compound, space group, case, functional, result
TaGeSb, P4/nmm, -, r²SCAN+rVV10, G 93 GPa; elastic modulus (E) 229 GPa
CaGe, Cmcm, spin-orbit: if heavy, r2SCAN meta-GGA, "ρ(300 K) for 8 nm × 8 nm wire (r2SCAN, SOC-corrected where applicable) 42.9 micro-ohm cm"